Calculated properties

## zinc-blende silicon carbide, +1.5% [001]/[110] shear strain
GW (G0W0@LDA) results
theoretical E_gap: 2.22 eV
experimental value: unstrained SiC (beta, F-43m): band gap 2.4 eV